Simulation summary

DFT (PBEsol) run on NPdZr2 in R-3m finished: average volume per atom = 15.4 Å3/atom
MACE-MPA-0 (machine-learned potential) run on AgAu4Sn in F-43m finished: K0 = 92 GPa